Computed values

Pt(CH₃)₂(cod) + PH₃ → PtH(CH₃)₂(PH₂)(cod) (gas phase, oxidative addition), cod: 1,5-cyclooctadiene / ωB97X-D3(BJ) (remark: a species has a lower, rearranged form; the path may end in a higher isomer of the product) / charge on the platinum centre in the product by Hirshfeld partitioning 0.44 e